DFT results

r2SCAN+D3(BJ) run on monoclinic C₁₀H₄N₂S₂ [P2₁/c, no. 14], under biaxial strain of +2% in the (010) plane finished: orientationally averaged effective hole mass (harmonic average) = 2.658 m_0
GGA-PBEsol run on trigonal NaFeAlH₆ [P312, no. 149], under biaxial strain of +1.5% in the (0001) plane finished: energy relative to the unstrained structure = 1.896 meV/atom, avg. in-plane stress (+ = tension) = 2.562 GPa
r²SCAN run on trigonal KMnVF₆ [P312, no. 149], under biaxial strain of -2% in the (0001) plane finished: volume = 15.7 Å³/atom
PET-OMat-S (machine-learned potential) run on W4Pd5Pt3 [C2] finished: B0 = 241 GPa